compound & theory & remark & energy change of the surface reaction, each species adsorbed on its own [eV] \\
\hline
surface dissociation step Hf(NH2)Br2* + * → Hf(NH2)Br* + Br* on Hf/N-terminated HfN(100) & RPBE//rev-vdW-DF2 & this method puts whole depositions too far uphill & -0.23 \\